Computed values

formula & case & method & remark & result \\
\hline
β-Si$_3$N$_4$(0001) slab terminated by 6.0 NH$_2$ and 6.0 NH per square nanometer of surface & surface N atom (bonded to 2 H and Si, and to Hf of the adsorbate; donating an H bond to N; 0.2 Å above the adsorbate-free surface's top heavy atom) beside the adsorbed product of the step N-Hf(NMe2)3* + N2H4 → N-Hf(NMe2)2(NHNH2)* + HNMe2 (earlier: Hf(NMe2)4 binds at N-H and loses NMe2 as HNMe2), coverage 0.67 per nm² & PBEsol ΔSCF on r2SCAN+rVV10 geometries & its lab check passed, but had no case like this; the product may have lower forms & N 1s XPS peak position on a binding-energy scale zeroed at the adsorbate-free surface's vacuum level and calibrated with one measured line 402.21 eV; E$_B$(N 1s) − E$_B$(substrate N 1s) 1.65 eV \\
silanol-terminated SiO$_2$ (α-cristobalite, (101) face) with 4.9 single ≡Si–OH sites per nm² & N atom (in C8H26N4Zr; bonded to H, 2 C and Zr) of reacted Zr(NMe2)4 (turned into C8H26N4Zr (with H2 from the slab, on O)), coverage 0.61 per nm² & r2SCAN ΔSCF on r2SCAN+rVV10 geometries & its lab check passed, but had no case like this; other products may be lower & N 1s XPS peak position on a binding-energy scale zeroed at the adsorbate-free surface's vacuum level and calibrated with one measured line 405.70 eV \\